Calculated properties

orthorhombic vanadium tungsten silicide VW2Si6 (Immm), +1.6% uniaxial strain along [100]; MACE-MPA-0 (machine-learned potential); ΔE vs. the undeformed cell: 3.993 meV per atom; uniaxial stress (tension positive): 5.964 GPa
3R-silver gallium oxide, -0.8% uniaxial strain along [0001]; r²SCAN; ΔE vs. the undeformed cell: 1.050 meV per atom; uniaxial stress (tension positive): -3.372 GPa
orthorhombic Au2 Se4 Si1 Zn1 (Pmn21), -3% uniaxial strain along [001], other dimensions held; MACE-MPA-0+D3(BJ) (machine-learned potential); ΔE vs. the undeformed cell: 4.882 meV per atom; uniaxial stress (tension positive): -2.412 GPa
Heusler Co2MnGa (Fm-3m), -2.4% uniaxial strain along [110]; MACE-MPA-0 (machine-learned potential); ΔE vs. the undeformed cell: 5.038 meV per atom; uniaxial stress (tension positive): -5.468 GPa
HfSiO4 (I41/amd), -0.5% biaxial strain in the (001) plane; r2SCAN-L; ΔE vs. the undeformed cell: 0.910 meV per atom; mean in-plane stress (negative in compression): -2.162 GPa
chalcopyrite silver aluminum sulfide, -2% biaxial strain in the (100) plane; PBEsol+D3; ΔE vs. the undeformed cell: 3.364 meV per atom; mean in-plane stress (negative in compression): -1.328 GPa
trigonal lanthanum yttrium lutetium oxide La3Y2LuO9 (P3m1), -2.25% biaxial strain in the (10-10) plane, other dimensions held; GGA-PBEsol; ΔE vs. the undeformed cell: 14.54 meV per atom; mean in-plane stress (negative in compression): -7.155 GPa
Sn4Ge10SiC (P1), -1.5% biaxial strain in the (001) plane; GGA-PBEsol; ΔE vs. the undeformed cell: 4.002 meV per atom; mean in-plane stress (negative in compression): -1.818 GPa
wadsleyite (magnesium orthosilicate), +3.6% biaxial strain in the (001) plane, other dimensions held; GGA-PBEsol; ΔE vs. the undeformed cell: 28.58 meV per atom; mean in-plane stress (negative in compression): 12.36 GPa
monoclinic Mn-Ni compound MnNi10 (C2/m), +2.4% uniaxial strain along [010]; SevenNet-0 (machine-learned potential); ΔE vs. the undeformed cell: 2.692 meV per atom; uniaxial stress (tension positive): 3.400 GPa
orthorhombic palladium platinum silver oxide PdPt2AgO6 (Cmmm), +2.4% biaxial strain in the (001) plane, other dimensions held; PET-MAD-S 1.6 (machine-learned potential); ΔE vs. the undeformed cell: 18.61 meV per atom; mean in-plane stress (negative in compression): 10.03 GPa
ZrTiIr4Cu2 (P4/mmm), +2% biaxial strain in the (100) plane, other dimensions held; MACE-MPA-0 (machine-learned potential); ΔE vs. the undeformed cell: 18.48 meV per atom; mean in-plane stress (negative in compression): 9.512 GPa
La2Au4Zn2AlGa (C222), +5.4% shear strain between [100] and [010]; HSEsol; ΔE vs. the undeformed cell: 6.171 meV per atom; shearing stress (τ): 1.783 GPa
SnTe (Pnma), +1.8% shear strain between [010] and [001]; r2SCAN+rVV10; ΔE vs. the undeformed cell: 1.088 meV per atom; shearing stress (τ): 0.604 GPa
ilmenite-type ZnSnO3 (R-3), -1% uniaxial strain along [0001]; rigid-ion Morse (force field); ΔE vs. the undeformed cell: 0.711 meV per atom; uniaxial stress (tension positive): -2.051 GPa
monoclinic La-Pd-Al compound LaPd4Al3 (C2/m), +2% biaxial strain in the (0001) plane, other dimensions held; PET-OMat-S (machine-learned potential); ΔE vs. the undeformed cell: 11.02 meV per atom; mean in-plane stress (negative in compression): 4.686 GPa